Computed values

(105)-oriented PbBr surface [I4/mmm] / r2SCAN+rVV10 / work function 4.13 eV
(110)-oriented Ca3IrO surface [Pm-3m] / r2SCAN / work function 2.67 eV
rock-salt ThC [Fm-3m], (100) surface / r2SCAN+rVV10 / work function 2.93 eV
(101)-oriented tetragonal BaNi2As2 surface [I4/mmm], spin-unpolarized / r2SCAN / work function 4.14 eV
(211)-oriented Th2Pd surface [I4/mcm] / PBE / work function 3.41 eV
(011)-oriented ThTe2 surface [Immm] / r2SCAN+rVV10 / work function 4.82 eV
(10-12)-oriented Zr5CuSn3 surface [P6_3/mcm] / r2SCAN / work function 4.01 eV
(001)-oriented KRh2B2H surface [P4/mmm] / r2SCAN / work function 0.80 eV
Zr3Hg2H4 [I4/mmm], (001) surface / r2SCAN+rVV10 / work function 4.29 eV
(10-10)-oriented CaNiAl4Si2 surface [P-3m1], spin-unpolarized / r2SCAN / work function 4.26 eV
(111)-oriented ScPd2Hg surface [Fm-3m] / r2SCAN+rVV10 / work function 4.40 eV
δ-AuSn [P63/mmc], (10-10) surface / PBE / work function 4.15 eV
(10-1)-oriented Ba2InN surface [P2_1/m] / r2SCAN+rVV10 / work function 2.54 eV
Lu3Ir [Pnma], (100) surface / r2SCAN / work function 2.82 eV
BiTh2N2 [I4/mmm], (101) surface / r2SCAN / work function 3.88 eV
(110)-oriented ScCu2 surface [I4/mmm] / r2SCAN / work function 3.94 eV
(100)-oriented Yb2MgSi2 surface [P4/mbm] / r2SCAN+rVV10 / work function 3.85 eV
(111)-oriented ZrAu2Zn surface [Fm-3m] / r2SCAN / work function 4.62 eV
(112)-oriented Hf2Ir5Au surface [P4/mmm] / r2SCAN / work function 4.95 eV
Y2Rh [I4/mcm], (110) surface / PBE / work function 2.96 eV
rock-salt ScS [Fm-3m], (100) surface / r2SCAN / work function 2.73 eV
(10-10)-oriented W2C surface [P-31m] / r2SCAN / work function 4.23 eV; vs experimental value: W2C (phase not stated): work function = 4.58 eV (Richardson value, A = 190 A/cm2K2, thermionic emission)
(130)-oriented Ta4N5 surface [I4/m] / r2SCAN+rVV10 / work function 3.20 eV
(001)-oriented ThZr3Sb surface [I4/mmm] / r2SCAN+rVV10 / work function 2.53 eV